First-principles data

According to HISS, L12 Ag3In has a frequency of the lowest Γ-point optical mode (negative values denote imaginary frequencies) of 94.98 cm^-1.
At the r²SCAN+D3(BJ) level, wurtzite beryllium selenide shows a frequency of the lowest Γ-point optical mode (negative values denote imaginary frequencies) of 100.8 cm^-1, an average lattice thermal conductivity at 300 K of 90.26 W m-1 K-1, a phonon thermal conductivity perpendicular to the c-axis at 300 K of 91.58 W m-1 K-1, a c-axis lattice thermal conductivity at 300 K of 87.62 W m-1 K-1 and a directionally averaged lattice thermal conductivity at 300 K without isotope scattering of 216.4 W m-1 K-1.
According to r²SCAN+D3(BJ), BiInSb2Se6 (R3m, no. 160) has a frequency of the lowest Γ-point optical mode (negative values denote imaginary frequencies) of 17.09 cm^-1.
According to DFT (LDA), InGaAl3Sb5 (Imm2, no. 44) has a frequency of the lowest Γ-point optical mode (negative values denote imaginary frequencies) of 40.06 cm^-1.